Within rev-vdW-DF2, 1T-SnSe2 (P-3m1) ((0001) plane strained biaxially by +1.5%) (remark: without LO-TO splitting) is found to have a top optical phonon of 220 cm-1.